We ran rev-vdW-DF2 on Al(C2H5)2Cl/γ-TiAl(110) (Al-terminated) (remark: this method missed its lab check on binding energies; some starts fell apart, so it may be short-lived) and found that its Gibbs free energy change on adsorption (harmonic) at 200 °C and 10 Pa is -0.08 eV, its Gibbs free energy change on adsorption (harmonic) at 300 °C and 10 Pa is 0.21 eV and its Gibbs free energy change on adsorption (harmonic) at 400 °C and 10 Pa is 0.49 eV. We ran PBE0-D3(BJ)/SMD//B3LYP-D4 on Y–O bond cleavage in YCl2(H2O)-OY(OH)2(H2O) (a cluster model of Y2O3) by HF together with H3O⁺ in aqueous solution (3 additional explicit water molecules, 1 M preassociated etchant, incoming ligand binds to the metal first) (remark: this method missed its lab check; includes the metal's uptake of water; the metal may hold too few waters; forms with a further bridge, which can be much lower, were left out) and found that its ΔG of the reactant complex vs. separated reactants (25 °C) is -167.1 kJ mol⁻¹, its relative Gibbs energy of TS1 (Y-F formation, 25 °C, separated reactants taken as zero) is -145.8 kJ mol⁻¹, its ΔG(INT) relative to isolated reactants (bond unbroken, new metal-bound group other than H₂O, T = 25 °C) is -195.5 kJ mol⁻¹, its relative free energy of TS2 at 25 °C (Y-O cleavage, separated reactants taken as zero) is -146.7 kJ mol⁻¹ and its Gibbs free energy of the product complex relative to the separated reactants at 25 °C is -159.9 kJ mol⁻¹. We ran ωB97X-D3(BJ) on gaseous InH3(AsH3)⁻ (doublet, anion of: (arsine)trihydridoindium) and found that its In(center)–H(ligand) distance is 1.771 angstrom, its distance between In and As is 2.843 angstrom, its narrowest As–In–H angle is 104 °, its maximum bond angle θ(As-In-H) is 110 ° and its angle subtended at In by two H atoms is 113 °. We ran PW6B95-D3(BJ)//ωB97X-D3(BJ) on the gas-phase ligand exchange Si(CH3)4 + AlCl3 → SiCl(CH3)3 + Al(CH3)Cl2 (remark: not checked against measurements) and found that its ΔH‡ (298 K, singlet path, vs. separated reactants) is 92.9 kJ mol⁻¹. When substitutional N on the O site in amorphous In-Ga-O (In:Ga = 3:1) (in place of an O atom that was bonded to Ga at 1.81 and 1.99 Å and In at 2.10 Å, Fermi level at the bottom of the conduction band, with 1/2 N2 and 1/2 O2 as references) is calculated with r²SCAN (remark: a learned potential made the glass; not checked against measurements, and a related check on crystals missed; one site in one model), the E^f (q = +1) is 4.52 eV. We ran ωB97M-V//PBE0-D3(BJ) on the gas-phase reaction SiH3(NHMe) → SiH3 + NHMe (remark: not checked against measurements) and found that its BDE at 298 K is 402.6 kJ mol⁻¹, its Gibbs free energy of reaction at 298 K and 1 bar is 356 kJ mol⁻¹, its Gibbs free energy of reaction at 500 K and 1 bar is 324 kJ mol⁻¹ and its Gibbs free energy of reaction at 700 K and 1 bar is 292 kJ mol⁻¹. When C on Si's site next to Te on Si's site in diamond cubic Si in Fd-3m (charge 0, C3v symmetry, atom: the defect's C, with 3 Si as neighbours) is calculated with r²SCAN, the on-site IFC along the stiffest principal axis (rest of the lattice fixed) is 22.5 eV/Å², the middle eigenvalue of the on-site force-constant matrix with all other atoms held fixed is 21.5 eV/Å² and the smallest eigenvalue of the on-site force-constant matrix with all other atoms held fixed is 4.71 eV/Å². We ran HSE06 ΔSCF on r²SCAN geometries on an O atom (neighbours Ga at 1.91 Å (which has 4 O), Zn at 1.95 Å (4 O), In at 2.17 Å (5 O)) in underdense amorphous InGaZnO4 of density 5.24 g/cm³ (sample 1, generated by quenching, no defect introduced) (remark: not checked against measurements; a learned potential made the glass) and found that its O 1s binding energy relative to the average for oxygen in the defect-free film is 0.35 eV. We ran LAK + Landauer transport on interstitial O at the asymmetric 52.2° grain boundary (3 -4 0)/(2 -11 10) (Σ75) in CsCl-type RuAl (site ranked 90 of 127 from the most stable by a learned potential, 0.75 solute atoms per nm²) (remark: the same calculation in r2SCAN missed its lab check on pure metals' clean boundaries) and found that its solute-induced increase in specific grain boundary resistance is 0.311 fΩ m², its areal resistance is 1.72 fΩ m², its mean reflection coefficient for electrons arriving from the (3 -4 0) grain is 70.0 %, its mean reflection coefficient for electrons arriving from the (2 -11 10) grain is 70.1 % and its Landauer conductance per unit area is 0.4062 ×10¹⁵ S/m². When an O atom (bonded to 2 In and 2 Zn; 2.69 Å from the defect) at interstitial H (charge -1; as H on metal; nearest metals Zn at 1.7 Å, Zn at 1.8 Å, Zn at 2.5 Å, Zn at 2.6 Å and Zn at 3.0 Å) in amorphous ternary oxide containing indium and zinc in a mole ratio of 1 to 3 is calculated with r²SCAN (remark: such values missed their lab check; a learned potential made the glass; usually not the lowest form at this charge; includes a lasting rearrangement of the glass), the ¹⁷O quadrupolar coupling constant C_Q is 0.99 MHz and the asymmetry η_Q of the quadrupole coupling tensor is 0.40. When the gas-phase reaction Al(SiH3)3⁻ → Al(SiH3)2⁻ + SiH3 is calculated with ωB97M-V//ωB97X-D3(BJ) (remark: not checked against measurements), the ΔE_diss(0 K) is 2.42 eV. We ran optB86b-vdW on r²SCAN geometries on nickel diffusion by exchange with a vacancy in cubic zirconium(III) nitride in Fm-3m, cubic (Zr-substitutional, in a pair with V_Zr, rich limits at Δμ_i = 0 or zero vacancy formation energy, whichever is reached first, without other compounds) (remark: the same calculation in r2SCAN missed its lab check; diffusion in real samples may be far faster) and found that its activation energy for diffusion including vacancy formation in the zirconium-rich limit is 5.45 eV and its activation energy for diffusion including vacancy formation in the nitrogen-rich limit is 2.63 eV. When an In atom (neighbours O at 2.07, 2.08 and 2.09 Å; nearest metal In at 3.20 Å; 1.69 Å from the defect) with the most spin in its sphere at an O vacancy (charge +1; the missing O was bonded to 3 In; nearest metals In at 1.7 Å, In at 2.1 Å, In at 2.7 Å, In at 3.0 Å and In at 3.5 Å) in a-In–Ga–Zn–O with cation ratio In:Ga:Zn = 10:1:1 is calculated with HSE06 on r²SCAN geometries (remark: not checked against measurements; a learned potential made the glass; the structure isn't a minimum in HSE06; this method's Ga and In couplings were 30 to 70% too small in two measured radicals; the isotropic part lacks core polarization; this form is never the stable one in HSE06), the ¹¹⁵In hyperfine tensor average (A_xx + A_yy + A_zz)/3 is 3048 MHz, the principal hyperfine parameter A_ii of ¹¹⁵In (smallest in magnitude) is 2946 MHz, the middle eigenvalue of the In-115 hyperfine matrix (ordered by magnitude) is 2951 MHz and the ¹¹⁵In HFCC (largest-magnitude principal component) is 3247 MHz. When the ionization of the monoanion [SbF(OH)5]⁻ to the dianion [SbOF(OH)4]²⁻ and H⁺ in aqueous media is calculated with r²SCAN-D4/SMD//B3LYP-D4 with no outer waters and a literature proton hydration energy (remark: the same calculation in ωB97M-V/SMD missed its lab check; the method's mean absolute error on like measurements is 4.0 log units), the pKa value at 25 °C is 21.1. When wurtzite AlN doped with 8.33% Lu on the cation sites (zero external stress, random alloy modelled by one Al44Lu4N48 SQS) is calculated with r²SCAN (remark: the same calculation in r2SCAN+rVV10 missed its lab check), the basal-plane high-frequency permittivity ε_∞,11, 3 ∥ c is 4.40 and the optical dielectric constant along the c-axis is 4.59. We ran transition-state theory on optB88-vdW//r²SCAN+rVV10 on the reaction Hf(NMe2)4 → C8H23HfN4* + H* (by C-H scission; Hf(NMe2)4 = tetrakis(dimethylamido)hafnium) at a full inhibitor layer of (dimethylamino)trimethylsilane (bound by SiMe3(NMe2) → SiC5H14N* + ½ H2; 2.0 per nm²) on bare Mo(110) surface (1.54 nm² supercell, gas pressure 10 Pa) (remark: not checked against measurements; an unconfirmed saddle; the inhibitors move aside, over an unknown barrier; with estimated vibrations) and found that its E_a(from adsorbed state, 250 °C) in the Arrhenius rate law is 0.93 eV, its log10(k/s⁻¹) from the adsorbed state at 250 °C is 0.2, its log10 of the reverse rate constant in s⁻¹ at 250 °C is 10.4 and its log10 of the reactive sticking coefficient at 250 °C is -12.5. When intact adsorbed RuCp2 on pristine Ru(0001) (θ = 0.99 nm⁻²) is calculated with r²SCAN on r²SCAN+rVV10 geometries (remark: partly dissociated, with a bond stretched by over 18%; at best metastable, as a reacted form is lower), the post-adsorption work function φ is 3.37 eV. When volume diffusion of F in BCC W is calculated with r²SCAN (remark: this method missed its lab check), the relative stability of substitutional F (energy above the lowest-energy F state there) is 0.00 eV and the energy of the F interstitial relative to the lowest-energy F configuration there is 0.59 eV. When atomic Br adsorbed on Si-terminated C54-TiSi2(111) precovered with 8.8 Si per nm² (1.36 nm² cell) is calculated with rev-vdW-DF2 (remark: this method missed its lab check on clean surfaces), the adsorption energy (negative values indicate binding) is -2.75 eV and the weakening of adsorption relative to the clean surface (positive if weaker) is 0.11 eV. We ran r²SCAN+rVV10 on wurtzite AlN doped with 4.17% Yb on the cation sites (no applied stress, one SQS realization with cell contents Al46Yb2N48, uniformly poled (one domain)) (remark: not checked against measurements) and found that its elastic constant C11 is 385 GPa, its elastic constant C12 is 140 GPa, its elastic constant C13 is 113 GPa, its elastic constant C33 is 356 GPa and its elastic constant C44 is 116 GPa. We ran r²SCAN on a free-standing 0.17 nm thick (010) film of orthorhombic nickel monosilicide in Pnma, orthorhombic (1 monolayer) (remark: as cut, the layer is separate chains rather than a bonded sheet; partly reconstructed from the ideal cut) and found that its density of states at the Fermi level is 0.561 states/(eV atom). When hydrogen replacing oxygen (H_O) in monoclinic zirconium(IV) oxide (O site with CN = 3, q = +1, defect conc. 1E20/cm3, excl. free-carrier scattering, direction-averaged) is calculated with PBEsol (partly with r²SCAN force constants) + T-matrix and Boltzmann transport (remark: the same calculation in r2SCAN missed its lab check on dopants that give free carriers; the defect's scattering is probably a little low; the host's anharmonic force constants fit less well than usual), the lattice thermal conductivity reduction at 300 K is 5.7 % and the excess thermal resistivity at 300 K is 5.6 m K/kW. We ran ωB97M-V//ωB97X-D3(BJ) on the gas-phase ion-pair formation e⁻ + FeCp2 → FeCp⁺ + Cp⁻ + e⁻ (remark: not checked against measurements) and found that its 0 K thermochemical threshold energy is 8.97 eV. When a shorted metal-ferroelectric-metal structure of Pca2_1 HfO2(001) with Al(111) as top and bottom electrodes (single-domain film of 8 cation layers, sharp interfaces, fcc Al electrodes strained to the film lattice, P relative to cubic fluorite) is calculated with RPBE on r²SCAN+rVV10 geometries (remark: the same calculation in HSE06 missed its lab check; the electrode is strained by up to 7.3%), the electron Schottky barrier height with polarization pointing away from the interface is 1.66 eV, the conduction-band offset from the electrode Fermi level (P toward the interface) is 1.70 eV, the depth of the valence-band maximum below the electrode Fermi level (P away from the interface) is 2.89 eV and the hole barrier height for polarization directed toward the interface is 2.85 eV. When an isolated pair of neutral F and Br atoms (lowest electronic state found, spin-unrestricted) is calculated with scalar-relativistic r²SCAN (remark: spin-contaminated, so the true ground state's may differ), the N_α − N_β at R = 0.45 Å is 0.00. We ran rev-vdW-DF2 on the surface step Ti(NH)I3* + H* → Ti(NH)I2* + HI* on the N/Ti-terminated (100) face of TiN (remark: this method missed its lab check; only an estimate, as no saddle converged; the top lies below the separated reactants or products) and found that its E_a relative to separately adsorbed reactants is 1.55 eV. When rhenium replacing indium (Re_In) in cubic indium monophosphide in F-43m, cubic is calculated with DD-RSH-CAM (remark: spin-orbit coupling matters here, and is left out; less sure for a partly filled d or f shell; a charge may not be stable), the charge-state transition level (2+/+) referenced to the VBM is 0.22 eV and the charge-state transition level (2+/+) under the CBM is 1.23 eV. We ran RPBE on r²SCAN+rVV10 geometries on lone molybdenum atom on a free-standing one-layer 1T-PtSe2 membrane with one missing Se atom in the top face (remark: not checked against measurements; from below, a trap on the path costs more to leave; assumes that the spin changes freely) and found that its top-to-bottom penetration barrier (E_b) from the as-landed adsorbed state is 2.24 eV and its out-of-plane diffusion barrier across the sheet from the bottom side, from the landing site is 0.14 eV. When the hydrogen-carbon pair (H_i–C_Si) in 4H-carborundum in P63mc, hexagonal (4H host, defect of charge +1 at the Si site having 4 C atoms between 1.88 and 1.89 Å away) is calculated with r²SCAN (remark: such values missed their lab check), the C 1s XPS binding energy shift from the pristine host (initial-state approximation, one atom 0.8 Å away from the defect center) is 4.44 eV, the initial-state C 1s core-level shift (CLS) in binding energy vs. pristine bulk, mean over 3 atoms 1.8 Å from the defect centre is 1.68 eV, the C 1s XPS binding energy shift from the pristine host (initial-state approximation, one atom 1.9 Å away from the defect center) is 0.06 eV and the C 1s XPS binding energy shift from the pristine host (initial-state approximation, one atom 3.1 Å away from the defect center) is 0.40 eV. When an unsupported (100) thin film of I41/amd anatase TiO2 with a thickness of 3 metal-atom layers (pristine surface) is calculated with HSE06 on r²SCAN+rVV10 geometries (remark: not checked against measurements; it may have no barrier to the lower form; these methods wrongly put other TiO2 phases below rutile; only metastable), the ΔE vs. bulk rutile (P42/mnm) is 497.3 meV per cation. When the electron-induced dipolar dissociation of gaseous Si2H5 into H⁻ and SiH3SiH⁺ is calculated with CCSD(T)//ωB97X-D3(BJ) (remark: not checked against measurements), the 0 K thermochemical threshold energy is 10.60 eV. We ran harmonic transition-state theory on optB88-vdW//rev-vdW-DF2 on the reaction SiH3F* → SiH3* + F* on Si-terminated TaSi2(10-12) (remark: the same calculation in rev-vdW-DF2 missed its lab check on barriers) and found that its log10(k_1/s⁻¹), forward step, T = 200 °C is 7.0, its log10(k_1/s⁻¹), forward step, T = 300 °C is 8.0, its log10(k_1/s⁻¹), forward step, T = 400 °C is 8.7, its log10 of the site-normalized backward rate constant in s⁻¹ at unit coverages, 300 °C is 6.4 and its log10 of the reaction probability per incident gas molecule at 300 °C is -1.8.